Relaxed structures from a DFT study of the aqueous equilibrium [Cd(C2H3O2)(H2O)5]⁺ ⇌ [Cd(C2H3O2)(OH)(H2O)3] + H2O + H⁺; ligand, in any protonation state: acetate

They can include metastable forms and fragments. Learned potentials proposed many of the starting structures.

A dissolved species (2 C, 1 Cd, 8 H and 5 O atoms, singlet), relaxed in B3LYP-D4 in a continuum of water:
16
pbc="F F F"
Cd -1.078 0.054 0.418
O 0.019 -0.854 -1.6
C 0.889 0.053 -1.481
C 2.054 0.126 -2.436
O 0.816 0.905 -0.532
H 2.39 1.164 -2.569
H 1.798 -0.323 -3.405
H 2.889 -0.448 -2
O -0.133 -1.723 1.645
O -0.706 1.387 2.357
O -3.177 -0.034 0.215
H -0.08 -2.535 1.114
H 0.023 2.014 2.22
H -3.563 0.24 1.06
H -0.666 -1.964 2.42
H -1.475 1.94 2.573

A dissolved species (2 C, 1 Cd, 10 H and 6 O atoms, singlet), relaxed in B3LYP-D4 in a continuum of water:
19
pbc="F F F"
Cd -0.122 -0.253 1.338
O -0.581 0.129 -0.805
C -0.035 -0.414 -1.826
C -0.535 0.057 -3.176
O 0.865 -1.291 -1.768
H 0 -0.434 -3.999
H -0.413 1.149 -3.252
H -1.612 -0.157 -3.258
O 1.8 1.093 1.629
O -0.917 -1.23 3.046
O 1.475 -1.918 0.714
O -1.253 1.884 1.661
H 1.651 1.998 1.31
H 2.547 0.76 1.105
H -1.662 -0.704 3.37
H 1.154 -2.807 0.932
H 1.313 -1.8 -0.269
H -1.906 1.832 2.378
H -1.77 2.104 0.87

A dissolved species (2 C, 1 Cd, 6 H and 4 O atoms, singlet), relaxed in B3LYP-D4 in a continuum of water:
13
pbc="F F F"
Cd 0.113 1.208 1.002
O 1.122 0.118 -0.772
C 0.707 -1.014 -0.368
C 1.001 -2.251 -1.174
O 0.016 -1.095 0.695
H 0.191 -2.375 -1.912
H 1.02 -3.142 -0.533
H 1.948 -2.146 -1.72
O -1.831 1.734 -0.166
O 0.595 2.548 2.515
H -2.314 0.943 -0.46
H -0.097 3.227 2.533
H -2.47 2.244 0.358

A dissolved species (2 C, 1 Cd, 8 H and 5 O atoms, singlet), relaxed in B3LYP-D4 in a continuum of water:
16
pbc="F F F"
Cd -1.139 0.041 -0.433
O -0.267 0.016 1.88
C 0.743 0.643 1.457
C 1.879 0.991 2.387
O 0.839 0.97 0.225
H 2.688 0.259 2.23
H 2.28 1.987 2.151
H 1.562 0.945 3.437
O -3.237 0.251 -0.411
O -0.519 0.486 -2.689
O -0.456 -2.212 -0.636
H -3.54 0.291 -1.33
H -1.071 0.003 -3.326
H 0.39 0.2 -2.878
H -0.662 -2.576 -1.513
H 0.508 -2.294 -0.551

A dissolved species (2 C, 1 Cd, 8 H and 5 O atoms, singlet), relaxed in B3LYP-D4 in a continuum of water:
16
pbc="F F F"
Cd -1.111 0.05 0.397
O 0.013 -0.875 -1.601
C 0.865 0.05 -1.493
C 2.038 0.13 -2.437
O 0.767 0.92 -0.561
H 2.3 1.177 -2.645
H 1.832 -0.407 -3.372
H 2.904 -0.342 -1.945
O -0.129 -1.68 1.659
O -0.79 1.373 2.354
O -3.208 -0.056 0.178
H -0.143 -2.529 1.187
H 0.141 1.63 2.456
H -3.6 0.193 1.028
H -0.604 -1.846 2.49
H -1.276 2.212 2.305

A dissolved species (2 C, 1 Cd, 8 H and 5 O atoms, singlet), relaxed in B3LYP-D4 in a continuum of water:
16
pbc="F F F"
Cd -1.072 0.031 0.397
O 0.031 -0.83 -1.634
C 0.899 0.076 -1.494
C 2.068 0.171 -2.443
O 0.822 0.909 -0.528
H 2.391 1.213 -2.566
H 1.823 -0.275 -3.416
H 2.908 -0.395 -2.005
O -0.141 -1.766 1.606
O -0.696 1.332 2.358
O -3.172 -0.06 0.196
H -0.315 -2.618 1.174
H 0.017 1.979 2.223
H -3.556 0.218 1.041
H -0.534 -1.848 2.491
H -1.473 1.863 2.6

A dissolved species with 12 outer waters (2 C, 1 Cd, 34 H and 18 O atoms, singlet), relaxed in B3LYP-D4 in a continuum of water:
55
pbc="F F F"
Cd -0.129 0.483 0.099
O 0.06 1.88 -1.794
C -0.734 1.208 -2.527
C -0.972 1.64 -3.95
O -1.288 0.163 -2.077
H -0.187 1.18 -4.575
H -0.888 2.73 -4.05
H -1.948 1.291 -4.312
O 1.059 2.06 1.354
O -0.998 -1.214 1.17
O 1.923 -0.523 -0.487
O -1.991 1.812 0.981
H 0.583 2.115 2.215
H 1.957 1.688 1.541
H -1.962 -1.086 1.118
H 2.043 -1.401 -0.047
H 1.983 -0.692 -1.465
H -1.698 1.957 1.908
H -2.099 2.712 0.574
O 2.578 -1.287 3.152
H 2.5 -1.948 2.42
H 3.121 -1.711 3.833
O -0.697 1.857 3.446
H -0.5 0.896 3.639
H -0.792 2.304 4.299
O 3.459 0.772 1.492
H 3.143 0.356 0.662
H 3.266 0.086 2.172
O 2.233 -2.838 0.933
H 2.873 -3.504 0.64
H 1.332 -3.258 0.858
O -0.019 4.574 -1.658
H 0.103 3.599 -1.78
H 0.731 4.856 -1.114
O 1.986 -0.962 -3.15
H 2.683 -1.572 -3.435
H 1.13 -1.435 -3.334
O -0.471 -2.071 -3.506
H -0.566 -2.867 -2.929
H -0.907 -1.341 -3.017
O -0.164 -0.756 3.635
H -0.51 -0.964 2.711
H 0.801 -0.917 3.569
O -0.306 -3.6 0.656
H -0.644 -2.642 0.864
H -0.689 -4.179 1.331
O -0.675 -4.325 -1.932
H -1.555 -4.724 -2.01
H -0.586 -4.084 -0.974
O -2.307 4.235 -0.19
H -2.41 4.955 0.451
H -1.478 4.447 -0.689
O -3.782 -0.258 0.806
H -3.247 0.567 0.884
H -4.351 -0.263 1.589

A dissolved species with 12 outer waters (2 C, 1 Cd, 32 H and 17 O atoms, singlet), relaxed in B3LYP-D4 in a continuum of water:
52
pbc="F F F"
Cd 0.196 0.095 0.224
O 2.216 0.274 -0.836
C 1.903 1.14 -1.726
C 2.955 1.545 -2.726
O 0.741 1.622 -1.767
H 2.62 2.391 -3.339
H 3.164 0.683 -3.38
H 3.89 1.796 -2.205
O 0.524 -1.648 1.723
O 0.546 1.504 1.955
O -1.604 -0.488 -0.78
H 0.152 -2.492 1.36
H -0.343 1.744 2.319
H -2.093 -1.118 -0.213
H 1.496 -1.821 1.844
H 0.977 2.36 1.684
O -2.879 -2.377 1.018
H -2.598 -1.837 1.792
H -2.131 -2.994 0.874
O 0.858 -3.586 -1.702
H 0.958 -4.346 -2.294
H 0.313 -2.916 -2.206
O -0.604 -1.681 -2.878
H -1.329 -2.017 -3.424
H -1.046 -1.232 -2.083
O -1.826 -0.842 3.116
H -0.916 -1.053 2.825
H -1.934 0.117 2.936
O -2.543 3.262 0.353
H -3.228 3.947 0.391
H -2.854 2.606 -0.337
O 3.21 -2.278 -0.939
H 2.941 -1.335 -1.024
H 2.413 -2.781 -1.224
O 3.175 -2.134 1.784
H 3.421 -2.978 2.192
H 3.259 -2.278 0.805
O -3.165 1.453 -1.499
H -2.578 0.67 -1.218
H -4.074 1.122 -1.458
O -0.532 -3.886 0.602
H -0.335 -4.735 1.023
H -0.042 -3.884 -0.262
O -2.028 1.942 2.667
H -2.302 2.444 1.855
H -2.266 2.5 3.422
O 1.686 3.798 1.122
H 1.02 4.025 0.42
H 1.636 4.518 1.768
O -0.153 4.082 -0.849
H 0.142 3.253 -1.284
H -1.008 3.844 -0.421

A dissolved species with 12 outer waters (2 C, 1 Cd, 36 H and 19 O atoms, singlet), relaxed in B3LYP-D4 in a continuum of water:
58
pbc="F F F"
Cd 1.581 -0.131 0.12
O -0.006 -1.542 -0.895
C -1.026 -2.061 -0.337
C -2.195 -2.436 -1.219
O -1.105 -2.246 0.911
H -2.836 -3.185 -0.738
H -2.79 -1.526 -1.394
H -1.845 -2.798 -2.195
O 3.266 -1.344 -0.983
O 2.86 1.313 1.219
O 1.493 1.251 -1.781
O 1.338 -1.755 1.846
O -0.411 0.948 1.037
H 3.045 -1.454 -1.941
H 3.237 -2.24 -0.572
H 3.598 1.571 0.649
H 1.045 2.118 -1.606
H 0.954 0.769 -2.452
H 1.373 -1.391 2.77
H 0.389 -1.988 1.652
H -0.046 1.815 1.353
H -0.695 0.469 1.831
O 0.459 3.687 -1.149
H 0.633 3.636 -0.182
H -0.52 3.766 -1.234
O -3.584 -2.073 1.99
H -3.462 -1.817 2.916
H -2.667 -2.186 1.629
O 0.062 -0.503 -3.357
H -0.061 -0.977 -2.494
H -0.805 -0.063 -3.526
O 1.06 3.141 1.498
H 1.854 2.503 1.428
H 1.181 3.666 2.302
O 3.609 0.873 3.668
H 3.648 1.738 4.103
H 3.354 1.067 2.703
O -2.306 3.815 -1.426
H -2.712 4.394 -0.764
H -2.502 2.893 -1.123
O -2.39 0.726 -3.434
H -2.435 0.893 -2.459
H -2.397 1.607 -3.838
O 1.48 -0.645 4.307
H 1.727 -1.268 5.007
H 2.281 -0.069 4.171
O 3.006 -3.559 0.626
H 2.388 -3.009 1.165
H 2.464 -4.288 0.288
O 2.654 -1.423 -3.663
H 2.653 -2.302 -4.072
H 1.725 -1.11 -3.728
O -4.631 -0.059 0.456
H -4.28 -0.769 1.052
H -5.146 0.524 1.034
O -2.52 1.198 -0.741
H -1.756 1.072 -0.133
H -3.292 0.768 -0.295
